Au2LaCa2 (P21/m) was studied in DFT-r2SCAN, where its states at the Fermi level equals 0.71 per eV per atom.
A15 NiV3 was studied in DFT-r2SCAN, where its reflectance (450 nm) equals 60 %, its reflectance (550 nm) equals 70 %, its reflectance (633 nm) equals 71 % and its reflectance (650 nm) equals 71 %.
C14H14CdO8 (P-1) was studied in r2SCAN+rVV10, where its electrons per atom (filled shells, O 2p) equals 4.7 and its band centre from the valence band top (filled shells, O 2p) equals -4.58 eV.
Dy5C2Br9 (P21/c) was studied in r2SCAN+rVV10, where its mean Bader charge (Dy) equals 1.86 e, its mean Bader charge (C) equals -1.48 e and its mean Bader charge (Br) equals -0.70 e.
Pd6SbTe2 (I4mm) was studied in DFT-r2SCAN, where its reflectance (450 nm) equals 46 %, its reflectance (550 nm) equals 57 %, its reflectance (633 nm) equals 63 % and its reflectance (650 nm) equals 62 %.
Within DFT-r2SCAN, NpLaLi2F8 (I-4) is found to have an energy of formation of -3.92 eV/atom.
Within r2SCAN + spin-orbit coupling, AgP15 (P-1) is found to have a valence spin splitting of 0.00 meV, a valence spin splitting coefficient α of 0.00 eV Å, a conduction spin splitting of 0.00 meV and a conduction spin splitting coefficient α of 0.00 eV Å.
KAsSe2 (Cc) was studied in r2SCAN+rVV10, where its gap slope with pressure equals -77.7 meV/GPa, its calculated gap slope with log volume equals 1.09 eV and its hydrostatic bulk modulus equals 14.1 GPa.
PtDyAs (P63/mmc) was studied in DFT-r2SCAN, where its interband ε2 (3 eV) equals 12 and its interband ε2 (5 eV) equals 8.9.
Within r2SCAN+U, RuCoF6 (P1) is found to have an elastic constant (C11) of 122 GPa, an elastic constant (C12) of 53.6 GPa, an elastic constant (C13) of 56.5 GPa, an elastic constant (C22) of 97.2 GPa, an elastic constant (C23) of 44.4 GPa and an elastic constant (C33) of 87.5 GPa.
Within DFT-r2SCAN, NiY2La (Pnma) (remark: metallic, and in good metals electrons carry most of the heat) is found to have a bulk over shear modulus of 2.15, a longitudinal sound speed of 3.68 km/s, a transverse sound speed of 1.97 km/s, a mean sound speed of 2.20 km/s, a Debye temperature of 216 K and a minimum lattice thermal conductivity of 0.46 W/(m K).
Within r2SCAN shifted to the HSE06 gap, La2SiO4Se (Pbcm) is found to have a refractive index at 589 nm (along a) of 2.24, a refractive index at 589 nm (along b) of 2.19 and a refractive index at 589 nm (along c) of 2.21.
Au4Ag (I4/m) was studied in DFT-r2SCAN, where its unscreened plasma energy of free electrons equals 8.16 eV, its least unscreened plasma energy over polarisations equals 8.05 eV, its plasmonic quality −ε1/ε2 at 633 nm equals 6.1, its sunlight absorbed by an opaque piece equals 19 %, its daylight through a 10 nm film equals 62 % and its width of hyperbolic range equals 0.00 eV.
Ba3Bi2O6 (I4/mmm) was studied in DFT-r2SCAN, where its electrons per atom (filled shells, O 2p) equals 5.1 and its band centre from the valence band top (filled shells, O 2p) equals -3.88 eV.
In3Pt3Sr (P63/m) was studied in DFT-r2SCAN, where its states at Fermi level with spin-orbit coupling equals 0.25 per eV per atom.
Within DFT-r2SCAN, Zn2BaRb2O4 (C2/m) is found to have an electrons per atom (filled shells, Rb 4p) of 6.0, a band centre from the valence band top (filled shells, Rb 4p) of -10.42 eV, an electrons per atom (filled shells, Ba 5p) of 5.9, a band centre from the valence band top (filled shells, Ba 5p) of -10.72 eV, an electrons per atom (filled shells, Zn 3d) of 9.9 and a band centre from the valence band top (filled shells, Zn 3d) of -5.05 eV.
C6H5N3O4 (P-1) was studied in r2SCAN+rVV10, where its electrons per atom (filled shells, C 2p) equals 2.8, its band centre from the valence band top (filled shells, C 2p) equals -4.61 eV, its electrons per atom (filled shells, H 1s) equals 0.6, its band centre from the valence band top (filled shells, H 1s) equals -6.10 eV, its electrons per atom (filled shells, O 2p) equals 4.4 and its band centre from the valence band top (filled shells, O 2p) equals -3.38 eV.
Within r2SCAN+rVV10, In2Mg3F8 (C2/m) is found to have a mean Bader basin volume (Mg) of 4.4 Å³, a mean Bader basin volume (In) of 35.8 Å³ and a mean Bader basin volume (F) of 15.5 Å³.
Within r2SCAN shifted to the HSE06 gap, Hg2KCs3H8 (P-3m1) is found to have an onset of direct absorption at 1 per μm of 4.58 eV, a calculated onset above band gap of 0.32 eV, an onset of direct absorption at 10 per μm of 4.80 eV, a direct absorption at 589 nm of 0.00 per μm and an efficiency of an ideal solar cell 0.5 μm thick by direct absorption of 0.0 %.
Within r2SCAN+rVV10, TiSe2 (P-3c1) is found to have a states at the Fermi level per eV per atom of its element (Ti 3d) of 0.14 and a states at the Fermi level per eV per atom of its element (Se 4p) of 0.050.
Within DFT-r2SCAN, LaPd3Pt2 (P6/mmm) is found to have a states at the Fermi level per eV per atom of its element (La 5d) of 0.18, a states at the Fermi level per eV per atom of its element (La 4f) of 0.044, a states at the Fermi level per eV per atom of its element (Pd 4d) of 0.89 and a states at the Fermi level per eV per atom of its element (Pt 5d) of 0.64.
FeBaSi (Cmcm) was studied in DFT-HSE06, where its calculated band gap equals 0.00 eV.
Ga2InBaGe (Imm2) was studied in DFT-r2SCAN, where its reflectance (450 nm) equals 62 %, its reflectance (550 nm) equals 59 %, its reflectance (633 nm) equals 59 % and its reflectance (650 nm) equals 58 %.
Within r2SCAN+rVV10, La4P3F (Cmmm) is found to have a field gradient Vzz (F) of 0.57 ×10²¹ V/m² and a field gradient's asymmetry (F) of 0.17.